Computed values

low-cristobalite SiO2(101) with 4.9 single silanol groups per square nanometre, reaction O-H* + Co(acac)2 → O-Co(acac)* + Hacac (first ligand exchange), 1.63 nm² surface cell; ωB97M-V//r2SCAN+rVV10 (remark: r2SCAN+rVV10 missed its lab check on barriers); activation barrier from the adsorbed state: 0.48 eV; E_a,rev (from adsorbed products): 0.01 eV; overall reaction barrier, maximum energy rise from any state to a subsequent state, including product desorption: 1.64 eV
Ge(100)-(2×1) with one OH and one H per dimer, all OH on the same side of the dimer row, reaction O-H* + Sn(NMe2)4 → O-Sn(NMe2)3* + HNMe2 (first ligand exchange), 1.28 nm² surface cell; RPBE//r2SCAN+rVV10 (remark: r2SCAN+rVV10 missed its lab check on barriers); activation barrier from the adsorbed state: 0.22 eV; ΔE‡ measured from the infinitely separated reactants: 0.77 eV; E_a,rev (from adsorbed products): 0.28 eV; overall reaction barrier, maximum energy rise from any state to a subsequent state, including product desorption: 0.77 eV